Simulation summary

Task: estimate the DFT (LDA) result for BeGaB in F-43m.
Answer: electronic density of states near the Fermi level (within about 0.2 eV) 0.047 states/eV per atom

Q: What does WC give for FeSi-type CrSi?
A: The electronic density of states near the Fermi level (within about 0.2 eV) is 1.034 states/eV per atom.

Task: estimate the DFT (LDA) result for BiSbAs2 in R3m.
Answer: electronic density of states near the Fermi level (within about 0.2 eV) 0.194 states/eV per atom, polycrystalline shear modulus in the Voigt-Reuss-Hill approximation 16.80 GPa, Hill-averaged Young's modulus 43.90 GPa, elastic tensor component C11 86.75 GPa, elastic tensor component C12 32.72 GPa and elastic tensor component C13 18.35 GPa

Q: What does r2SCAN+SOC give for Sc2Si3Ge in R-3m (lattice parameters set to Sc2Al3Ge values) (remark: doubtful)?
A: The electronic density of states near the Fermi level (within about 0.2 eV) is 0.869 states/eV per atom.

Task: estimate the hybrid DFT (HSE06) result for NbPtGe in P6_3mc (lattice parameters set to ZrPtGe values).
Answer: electronic density of states near the Fermi level (within about 0.2 eV) 0.943 states/eV per atom

Q: What does LDA (VWN) give for YNi4Si in Cmmm?
A: The electronic density of states near the Fermi level (within about 0.2 eV) is 0.599 states/eV per atom.

Task: estimate the DFT (r2SCAN) result for La4Cd3Ga in R-3m.
Answer: electronic density of states near the Fermi level (within about 0.2 eV) 1.226 states/eV per atom

Task: estimate the DFT (LDA) result for V2MoSi in P4_2/mmc.
Answer: electronic density of states near the Fermi level (within about 0.2 eV) 0.711 states/eV per atom